At the r2SCAN+rVV10 level, Bi2Se3Sn2Te3 (#2) (2 + 2 superlattice) shows a formation energy of -0.30 eV/atom.
According to r2SCAN, Ag4Ba2GeSiZn2 (#31) (2 + 2 superlattice) has a formation energy of -0.22 eV/atom.
According to rSCAN, C15 ScAl2 (Fd-3m) (remark: doubtful: it includes the strain energy of another functional's geometry) has a formation energy of -0.56 eV/atom. In the lab, it shows a formation enthalpy of -141.6 kJ/mol (reaction calorimetry).
At the PBEsol level, intermetallic PdAuSn8 (#21) (1 + 1 superlattice) shows a formation energy of -0.21 eV/atom.